Calculated properties

[r2SCAN+U] defect antifluorite Li5FeO4: net spin moment = 0.00 Bohr magnetons per atom
[hybrid DFT (HSE06)] SrNiRuO6 [C2]: calculated lowest direct bandgap = 1.44 eV